Within r2SCAN meta-GGA, BeZrN2 (space group Cmcm) is found to have an enthalpy of formation of -1.5 eV atom⁻¹.

Within r2SCAN meta-GGA, TaTl2RbS4 (space group Ama2) is found to have an enthalpy of formation of -1.0 eV atom⁻¹.

Pd3S4Cl2 (space group C2/m) was studied in r²SCAN+rVV10, where its enthalpy of formation equals -0.5 eV atom⁻¹.

Within r2SCAN meta-GGA, CrTl2KCl6 (space group R-3) is found to have an enthalpy of formation of -1.6 eV atom⁻¹.

Within GGA-PBE, U2Si (space group C2/m) is found to have an enthalpy of formation of -0.3 eV atom⁻¹.

Experimentally, BaF2 (fluorite type, Fm-3m) has a formation enthalpy of -287 kcal/mol, or -4.149 eV/atom (298 K). Within GGA-PBE, hexagonal BaF2 is found to have an enthalpy of formation of -3.8 eV atom⁻¹.

InZrPd2 (space group Fm-3m) was studied in r2SCAN meta-GGA, where its enthalpy of formation equals -0.8 eV atom⁻¹.

Within r2SCAN meta-GGA, IrCa5Ge2 (space group Fmmm) is found to have an enthalpy of formation of -0.6 eV atom⁻¹.